Simulation summary

CuGaAl2 [No. 63]
functional: GGA-PBEsol
electronic density of states near the Fermi level (within about 0.2 eV): 0.361 states/eV per atom
arithmetic mean of the Voigt and Reuss shear moduli: 28.86 GPa
Young's modulus (Voigt–Reuss–Hill average): 78.19 GPa
VRH Poisson's ratio: 0.355
longitudinal sound velocity v_l (polycrystalline): 5.057 km s⁻¹
polycrystalline shear wave velocity: 2.400 km s⁻¹

Ta3ZrVN5 [No. 156]
functional: r²SCAN
electronic density of states near the Fermi level (within about 0.2 eV): 0.222 states/eV per atom

trichromium silicide [No. 225], cell parameters taken from Co3Si
functional: GGA-PBEsol
electronic density of states near the Fermi level (within about 0.2 eV): 0.889 states/eV per atom
average band velocity magnitude at E_F: 3.156 10⁵ m/s
largest atomic spin magnetic moment: 0.000 μ_B

W5Cr [No. 123], cell parameters taken from V5Cr
functional: r²SCAN
electronic density of states near the Fermi level (within about 0.2 eV): 0.453 states/eV per atom

WTaTiC3 [No. 174]
functional: r²SCAN
electronic density of states near the Fermi level (within about 0.2 eV): 0.901 states/eV per atom

YZrIr2Al [No. 119], uniaxial strain ∥ [001]: +2.4%, transverse dimensions constant
functional: r²SCAN
electronic density of states near the Fermi level (within about 0.2 eV): 0.683 states/eV per atom
strain energy: 8.168 meV/atom
uniaxial tensile stress (negative in compression): 5.249 GPa

TiVC2 [No. 156], cell parameters taken from TiSiC2
functional: GGA-PBEsol
electronic density of states near the Fermi level (within about 0.2 eV): 0.549 states/eV per atom
average band velocity magnitude at E_F: 3.192 10⁵ m/s

HfZrSnC [No. 164]
functional: GGA-PBEsol
electronic density of states near the Fermi level (within about 0.2 eV): 0.377 states/eV per atom
arithmetic mean of the Voigt and Reuss shear moduli: 93.91 GPa
Young's modulus (Voigt–Reuss–Hill average): 231.5 GPa
stiffness matrix element C11: 254.9 GPa
stiffness matrix element C12: 66.25 GPa
stiffness matrix element C13: 99.42 GPa

CSi3Ge4 [No. 160]
functional: MVS
electronic density of states near the Fermi level (within about 0.2 eV): 0.035 states/eV per atom

MgY2In [No. 225]
functional: LDA
electronic density of states near the Fermi level (within about 0.2 eV): 0.714 states/eV per atom
average band velocity magnitude at E_F: 2.742 10⁵ m/s
arithmetic mean of the Voigt and Reuss shear moduli: 31.60 GPa
Young's modulus (Voigt–Reuss–Hill average): 80.98 GPa
stiffness matrix element C11: 77.74 GPa
stiffness matrix element C12: 53.79 GPa

BaScNi2Si2 [No. 99]
functional: vdW-DF3-opt2
electronic density of states near the Fermi level (within about 0.2 eV): 0.783 states/eV per atom

zirconium trialuminide [No. 123], cell parameters taken from Mg3Zr
functional: r²SCAN
electronic density of states near the Fermi level (within about 0.2 eV): 0.748 states/eV per atom
average band velocity magnitude at E_F: 4.415 10⁵ m/s
direction-averaged Drude plasma frequency: 5.167 eV
bare in-plane plasma frequency ω_p,ab: 4.981 eV
Drude plasma frequency for light polarized along c: 5.518 eV
product of resistivity and electron mean free path, averaged over directions: 11.48 10⁻¹⁶ Ω m²

Au4CaSb2 [No. 166]
functional: GGA-PBEsol
electronic density of states near the Fermi level (within about 0.2 eV): 0.212 states/eV per atom
stiffness matrix element C11: 109.8 GPa
stiffness matrix element C12: 99.83 GPa
stiffness matrix element C13: 34.16 GPa
stiffness matrix element C33: 68.76 GPa
stiffness matrix element C44: -1.00 GPa

TiRhPtAu [No. 47], cell parameters taken from ZrRhPtAu
functional: HSE
electronic density of states near the Fermi level (within about 0.2 eV): 0.161 states/eV per atom
average band velocity magnitude at E_F: 4.260 10⁵ m/s

Ti2AlSn [I-4m2]
functional: HSE
electronic density of states near the Fermi level (within about 0.2 eV): 0.460 states/eV per atom
average band velocity magnitude at E_F: 4.769 10⁵ m/s
arithmetic mean of the Voigt and Reuss shear moduli: 76.85 GPa
Young's modulus (Voigt–Reuss–Hill average): 190.8 GPa
stiffness matrix element C11: 203.3 GPa
stiffness matrix element C12: 121.2 GPa

Co2Fe3 [No. 12], (001)-plane biaxial strain: +2.4%
functional: optB88-vdW
electronic density of states near the Fermi level (within about 0.2 eV): 0.831 states/eV per atom
spin polarization near the Fermi level: -61.59 %
largest atomic spin magnetic moment: 2.582 μ_B